Simulation summary

* monoclinic Ag<sub>2</sub>Te<sub>2</sub>S in C2/m, no. 12: DFT-PBEsol N(E) within ~0.2 eV of E<sub>F</sub> 0.428 states/eV per atom, Voigt–Reuss–Hill shear modulus 9.08 GPa, Young's modulus E in the Hill approximation 25.83 GPa, VRH Poisson's ratio 0.423, isotropic aggregate V<sub>P</sub> 3.255 km s⁻¹, isotropic aggregate V<sub>S</sub> 1.190 km s⁻¹
* tetragonal TiNbCN(110) surface in I4<sub>1</sub>md, no. 109, slab thickness = 7.7 Å: BEEF-vdW N(E) within ~0.2 eV of E<sub>F</sub> 0.481 states/eV per atom
* W2C, (11-20) film, about 10 Å thick: optB88-vdW N(E) within ~0.2 eV of E<sub>F</sub> 0.633 states/eV per atom
* D022 WNi<sub>3</sub>(100) surface, slab thickness = 7.1 Å: DFT-r2SCAN N(E) within ~0.2 eV of E<sub>F</sub> 0.635 states/eV per atom
* rhombohedral Pd<sub>4</sub>Ag(10-11) surface in R-3m, no. 166, slab thickness = 4.8 Å: DFT-HSE06 (remark: doubtful) N(E) within ~0.2 eV of E<sub>F</sub> 0.696 states/eV per atom
* tetragonal Ru<sub>2</sub>Rh<sub>2</sub>NiAl<sub>5</sub>(110) surface in P4mm, no. 99, slab thickness = 4.2 Å: DFT-r2SCAN N(E) within ~0.2 eV of E<sub>F</sub> 0.726 states/eV per atom
* CaZn<sub>2</sub>AlSi, (100) slab, approximately 12 Å in thickness, {100}-oriented in the parent tetragonal frame, strontium in place of the outermost calcium: DFT-HSE06 N(E) within ~0.2 eV of E<sub>F</sub> 0.292 states/eV per atom
* tetragonal CaLaCo<sub>4</sub>Ge<sub>4</sub> in P4/mmm, no. 123: DFT-HSE06 N(E) within ~0.2 eV of E<sub>F</sub> 0.373 states/eV per atom
* tetragonal TaTi<sub>2</sub>O<sub>6</sub>(001) surface in P4<sub>2</sub>/mnm, no. 136, slab thickness = 17.9 Å: r2SCAN+D3(BJ)-ATM N(E) within ~0.2 eV of E<sub>F</sub> 0.260 states/eV per atom, spin polarization near E<sub>F</sub> 89.27 %, max. atomic spin moment m<sub>s</sub> 0.514 Bohr magnetons
* Ag2Cu7 in R-3: r2SCAN-L N(E) within ~0.2 eV of E<sub>F</sub> 0.294 states/eV per atom
* tetragonal CaIr<sub>2</sub>Sn<sub>2</sub> in P4/nmm, no. 129: SCAN+rVV10 N(E) within ~0.2 eV of E<sub>F</sub> 0.419 states/eV per atom
* orthorhombic HfCoSi<sub>3</sub> in Cmmm, no. 65: HISS N(E) within ~0.2 eV of E<sub>F</sub> 0.191 states/eV per atom